Simulation summary

1. Ta2NbIr (Fm-3m), (110) surface, 9.0 Å film: r2SCAN meta-GGA mean distance to the nearest neighbour 2.707 Å, distance between the film's outermost nuclei 6.933 Å, shortest distance between two atoms 2.637 Å
2. 4H-SiC, substitutional Ga on the Si site (Ga_Si) (site 2 of 2), on 1 of 16 sublattice sites: r2SCAN meta-GGA substitution energy 2.6 eV
3. LaZnPt4 (Cmmm): SevenNet-l3i5 (machine-learned potential) bulk modulus 147 GPa
4. W3MoSeS5Te2 (Pm): r²SCAN+D3(BJ) energy of formation -0.7 eV/atom
5. AgNO2 (Imm2), substitutional C on the N site (C_N), on 1 of 8 sublattice sites: r2SCAN meta-GGA net spin moment of the cell 1 μB, largest spin moment on one atom 0.092 μB
6. Cd6S5Se (P-3m1), substitutional As on the S site (As_S) (site 2 of 3), on 1 of 15 sublattice sites: DFT (PBE) (remark: doubtful: it includes the strain energy of another functional's geometry) substitution energy 1.9 eV
7. GeSb2Se2Te2, neutral Sb-on-Ge antisite in a sheet, 28-atom cell, from the pure elements: DFT-LDA (remark: doubtful: it includes the strain energy of another functional's geometry) defect formation energy 0.3 eV
8. Sn2GeSi5C4 (Pm): PET-MAD-S 1.6 (machine-learned potential) volume 15 Å³/atom
9. CsCd4As3 (R-3m), (11-20) surface, 4.5 Å film: DFT (PBEsol) ionization energy 3.9 eV
10. FeCoPt (P3m1): DFT (PBEsol) density of states within about 0.2 eV of the Fermi level 1.186 states/eV per atom, mean Fermi velocity 2.716 10⁵ m/s, spin polarisation near the Fermi level -65.24 %, largest spin moment on one atom 2.690 μB
11. ZrSSe (P-3m1): DFT-LDA theoretical band gap 0.2 eV; vs experimental value: band gap = 1.46 eV (single crystal, n-type, approximate)
12. CdMgTe2 (P3m1), neutral Cd vacancy, 36-atom cell, from the pure elements: r²SCAN+D3(BJ)-ATM (remark: doubtful: it includes the strain energy of another functional's geometry) defect formation energy 3.2 eV
13. HfSi5N8 (I-4), neutral N vacancy (next to 2 Si), 28-atom cell: r2SCAN meta-GGA largest shift of a host atom 0.327 Å
14. HfZrO4 (Pmn21), neutral Zr-on-Hf antisite, 24-atom cell, from the pure elements: MACE-MPA-0 (machine-learned potential) defect formation energy 0.7 eV
15. HgZn2S2Se (100) (Imm2), film thickness 7.9 Å: DFT (PBEsol) mean distance to the nearest neighbour 2.336 Å, distance between the film's outermost nuclei 6.605 Å, shortest distance between two atoms 2.256 Å
16. Bh-ordered CoPt (11-20), film thickness 5.4 Å: DFT (PBEsol) density of states within about 0.2 eV of the Fermi level 1.469 states/eV per atom, spin polarisation near the Fermi level -72.63 %, largest spin moment on one atom 2.005 μB
17. Zr3TiN4 (Pmmm): DFT (PBE) density of states within about 0.4 eV of the Fermi level 0.370 states/eV per atom
18. Al2PSb (11-20) (R3m), film thickness 10.3 Å: DFT (PBEsol) electron affinity 4.6 eV
19. 1T-SnSe2 (P-3m1), sheet, 4 layers: r²SCAN+D3(BJ) mean electron mass 0.32 m_e
20. PdAu, film, in (11-20) orientation,, ~7 Å thick ({110} of the parent cubic lattice), outermost Pd replaced by Pt: DFT (PBEsol) (remark: doubtful) density of states within about 0.2 eV of the Fermi level 1.000 states/eV per atom
21. BaPtSi3 (I4mm), substitutional La on the Ba site (La_Ba), on 1 of 5 sublattice sites: r2SCAN meta-GGA lattice constant a 4.415 Å, lattice constant c 9.963 Å, mean distance from the doped site to its 17 nearest neighbours 3.333 Å, change in volume per atom -1.532 %
22. YInAlGaO6 (R3), Mg substituting for In, 1 in 4: AM05+U net spin moment of the cell 0.998 μB, largest spin moment on one atom 0.059 μB
23. GdLaPd2Sb4 (P4mm): MACE-MPA-0 (machine-learned potential) volume 25 Å³/atom
24. BiSbAs2O10 (P-1), neutral Sb-on-As antisite defect (Sb_As), 28-atom host supercell: DFT (PBE) mean outward shift of the defect site's first shell of neighbours 0.164 Å, largest shift of a host atom 0.190 Å